tetragonal Ru2Al3 in I4/mmm | PBEsol + defect scattering theory (remark: not checked against measurements) | ρ0 per at.% excess Ru (dilute limit, Ru_Al antisite, Wyckoff position 2a): 64.0 uOhm cm | residual resistivity per at.% excess Al in the dilute limit, with Al_Ru antisite defects: 43.6 uOhm cm